Computed values

Q: What does HSE give for cubic NbCo2Ti in Fm-3m?
A: The magnetization M is 0.78 μB per atom.